Simulation summary

| Formula | Space group | Functional | Result |
|---|---|---|---|
| rhombohedral WV6N7 | R-3, no. 148 | DFT (r2SCAN) | D_calc 7.859 g cm⁻³; ⟨d_NN⟩ 2.013 angstrom; a-axis lattice constant 7.757 angstrom; unit cell dimension c 7.147 angstrom; ⟨d⟩ from the W site to its 6 NNs 2.139 angstrom |
| orthorhombic B4AlP4As | Imm2, no. 44 | DFT (PBEsol) | D_calc 3.333 g cm⁻³; ⟨d_NN⟩ 2.016 angstrom; a-axis lattice constant 3.270 angstrom; unit-cell edge length b 3.336 angstrom; unit cell dimension c 24.58 angstrom; ⟨d⟩ from the B site to its 4 NNs 1.996 angstrom |
| orthorhombic NaLiGe2 | Imm2, no. 44 | DFT (PBEsol) | D_calc 2.829 g cm⁻³; ⟨d_NN⟩ 2.566 angstrom; a-axis lattice constant 4.595 angstrom; unit-cell edge length b 7.040 angstrom; unit cell dimension c 6.357 angstrom; avg. 1NN shell distance (Ge site) 2.262 angstrom |
| tetragonal SnSi7 | P-4m2, no. 115 | DFT (PBE) | D_calc 2.962 g cm⁻³; ⟨d_NN⟩ 2.408 angstrom; a-axis lattice constant 3.964 angstrom; unit cell dimension c 11.25 angstrom; ⟨d⟩ from the Sn site to its 4 NNs 2.562 angstrom |